{"formula": "alpha-cristobalite SiO₂ (101) surface, single silanol coverage 4.9 /nm²", "case": "reaction O-Co(C5H5)* + H2O → O-Co(OH)* + CpH (co-reactant's ligand exchange; following O-H* + CoCp2 → O-Co(C5H5)* + CpH; the grafted Co is bonded to one O and one OH of the surface), 1.63 nm² cell", "xc": "HSE06-D3(BJ)//r2SCAN+rVV10", "remark": "r2SCAN+rVV10 missed its lab check on barriers; a spin crossing wasn't calculated; its electronic state is in doubt; the reference surface isn't in its lowest form; the reference surface relaxed to a lower form", "barrier height referenced to the adsorbed state [eV]": 0.86, "overall energy barrier including desorption (largest rise from any state to a later one) [eV]": 1.39}
{"formula": "strained Si(001)-2x1:H (−3.0% in-plane, negative for compression)", "case": "reaction SiCl2(g) + H* → SiHCl2* (insertion in a surface bond) at a surface Si atom, 2.22 nm² cell", "xc": "HSE06-D3(BJ)//r2SCAN+rVV10", "remark": "not checked against measurements", "barrier height referenced to the adsorbed state [eV]": 0.68, "saddle-point energy relative to the separated reactants [eV]": -0.19, "activation energy for the back reaction [eV]": 1.96, "energetic span of the reaction path (largest rise from any state to a later one) [eV]": 0.68}